Calculated properties

At the DFT-r2SCAN level, Mo migration by the vacancy mechanism in NiSi (space group Pnma) (orthorhombic, on Ni's site, paired with a vacancy of Ni) shows a migration barrier Em in the [0 1 0] direction of 2.38 eV, a highest transition-state energy among solute hops of 2.02 eV and an upper bound on the 3D migration barrier of 2.50 eV. At the DFT-HSE06 level, interstitial He diffusion in β-Ga2O3 (neutral charge state) (remark: this method missed its lab check) shows an activation energy for migration along [0 1 0] of 0.57 eV. At the RPA+ on r2SCAN's orbitals level, Na migration by the interstitial mechanism in HfSiO4 (zircon-type, charge +1) (remark: this method missed its lab check) shows an activation energy for migration along [0 0 1] of 0.18 eV. At the RPA+ on HSE06's orbitals level, interstitial Ge diffusion in corundum Al2O3 (4+ charge state) (remark: this method missed its lab check) shows an Em (3D) of 3.63 eV. At the RPA+ on HSE06's orbitals level, Mn migration by the interstitial mechanism in TiO2 (rutile, charge +3, unpaired electrons: 4) (remark: this method missed its lab check) shows an activation energy for migration along [0 0 1] of 0.57 eV. According to DFT-r2SCAN, Mo migration by the interstitial mechanism in SiC (space group F-43m) (3C, charge +1, unpaired electrons: 1) has an Em (3D) of 1.72 eV. At the DFT-HSE06 level, Cl migration by the interstitial mechanism in ZnSe (space group F-43m) (zinc-blende, charge +1) shows an Em (3D) of 0.64 eV. According to DFT-r2SCAN, interstitial Cu diffusion in GaSb (1+ charge state) has an Em (3D) of 0.22 eV. At the r2SCAN on a learned potential's paths level, migration of the O vacancy in Ca2Ti7O16 (space group R-3) (ion charge: -2, path: the easiest) shows a migration energy of 1.39 eV. At the RPA+ on r2SCAN's orbitals level, interstitial Ar diffusion in monoclinic HfO2 (neutral charge state) (remark: this method missed its lab check) shows a (1 0 0) in-plane migration barrier of 2.69 eV. At the RPA+ on r2SCAN's orbitals level, H migration by the interstitial mechanism in ZrO2 (monoclinic, charge +1) (remark: this method missed its lab check) shows a (1 0 0) in-plane migration barrier of 0.52 eV. At the DFT-HSE06 level, interstitial Br diffusion in ordered zinc blende In0.5Ga0.5As (1- charge state) shows an energy barrier for migration within the (0 0 1) plane of 0.97 eV. At the DFT-r2SCAN level, Cu migration by the interstitial mechanism in SiGe (space group F-43m) (ordered zinc-blende, charge 0, unpaired electrons: 1) (remark: At the lowest form or the saddle a carrier is only weakly bound, and spreads over much of the supercell; The lowest form's or the saddle's largest moves, in the smaller cell and then in HSE06, add up to over 0.8 Å, so HSE06's value is less sure) shows an Em (3D) of 0.35 eV. At the DFT-r2SCAN level, interstitial Ar diffusion in bixbyite In2O3 (neutral charge state) (remark: this method missed its lab check) shows an Em (3D) of 2.41 eV. According to r2SCAN+rVV10 on a learned potential's paths, Te migration by the interstitial mechanism in ZnIn2Te4 (space group I-4) (path: the easiest) has a migration energy of 0.48 eV. At the RPA+ on r2SCAN's orbitals level, interstitial Ge diffusion in AlN (4+ charge state) (remark: In r2SCAN a form with the displaced host atom further from the guest, or the host further rearranged, lies up to 0.5 eV below the lowest compact form; this method missed its lab check) shows a (0 0 1) in-plane migration barrier of 2.62 eV. At the DFT-HSE06 level, Cu migration by the interstitial mechanism in GaP (space group F-43m) (zinc-blende, charge +1) shows an Em (3D) of 0.44 eV. At the DFT-HSE06 level, interstitial P diffusion in β-Si3N4 (1+ charge state) shows a migration barrier Em in the [0 0 1] direction of 0.42 eV. At the DFT-r2SCAN level, Te-vacancy-assisted migration of Te-site As in ZnTe (1+ charge state) shows an Em (3D) of 2.22 eV and a highest transition-state energy among solute hops of 2.22 eV. According to r2SCAN on a learned potential's paths, migration of the Al vacancy in Fe5Al8 (space group I-43m) (path: the easiest) has a migration energy of 0.14 eV. At the DFT-HSE06 level, Si migration by the interstitial mechanism in GeO2 (space group P42/mnm) (rutile, charge +2) (remark: At the lowest form or the saddle a carrier is only weakly bound, and spreads over much of the supercell) shows a migration barrier Em in the [0 0 1] direction of 1.85 eV. According to DFT-HSE06, B migration by the interstitial mechanism in LaAlO3 (space group R-3c) (rhombohedral, charge +3) has an energy barrier for migration within the (0 0 1) plane of 1.52 eV. At the DFT-r2SCAN level, migration of the Li vacancy in LiF (1- charge state) shows a migration energy for a single jump over the shortest distance (2.82 Å) of 0.69 eV. According to DFT-r2SCAN, interstitial W diffusion in rhombohedral YOF (2+ charge state) (remark: In r2SCAN the search met a form with two or more host atoms on other elements' sites, 3.1 eV under the path's top) has an energy barrier for migration within the (0 0 1) plane of 4.32 eV and an upper bound on the 3D migration barrier of 5.68 eV.